Simulation summary

ScI3 (R-3, rhombohedral) was studied in r²SCAN+D3(BJ), where its volume equals 38.3 Å³/atom.